We ran r²SCAN+rVV10 on the band of the bend of CH bonded to two C and Ru (mixed with the skeletal bend at CH bonded to two C and Ru; the 5th highest in wavenumber of 8 such; one mode per cell) at the reacting site after the step Ru(chd)(CO)3 → Ru(chd)(CO)2* + CO (chd = 1,3-cyclohexadiene) on SiO2(101) (α-cristobalite, 4.9 single silanols/nm²) (computational cell 1.6 nm² in area) (remark: such values missed their lab check in r2SCAN+rVV10; the product may have lower forms) and found that its harmonic vibrational frequency is 1028 cm^-1.